* Ta2VSi2 (No. 127), Cr substitutional on vanadium (Cr_V), sublattice concentration 1/6: DFT (r2SCAN) (remark: doubtful) spin polarisation near the Fermi level 21.38 %, max. atomic spin moment ms 2.869 μ_B